Mo in Im-3m, ordered alloy with V substituting for 1 of 16 Mo atoms, neutral Mo15V supercell, space group Pm-3m, uniaxial tension along [100], transverse stresses relaxed by RPBE (remark: not checked against measurements; earlier instabilities weren't tested; too small to tell from the k-mesh's error) → change in ideal tensile strength relative to the pure host -1.1 %